Simulation summary

Formula & Space group & Case & Theory & Remark & Result \\
\hline
HfN & P63/mmc & Se substituting for N, 1 in 24 & MACE-MPA-0 (machine-learned potential) & - & ΔE$_{sub}$ 4.47 eV \\
Hf$_{2}$Ni$_{4}$ZnAl & P-3m1, trigonal & (11-20) slab, thickness t = 10.1 Å & HSE03 & - & electronic density of states near the Fermi level (within about 0.2 eV) 0.511 states/eV per atom \\
C49 TiSi$_{2}$ & - & Ag$_{Si}$ (12-fold site), 1-in-20 replacement & DFT (LDA) & doubtful: it includes the strain energy of another functional's geometry & ΔE$_{sub}$ 1.37 eV \\
MgY$_{3}$Rh$_{8}$ & Cm, monoclinic & V$_{Y}^{0}$ (next to 3 Mg, 12 Rh and 1 Y), 36-atom supercell, elemental reference states & DFT-PBEsol & - & formation energy 4.17 eV \\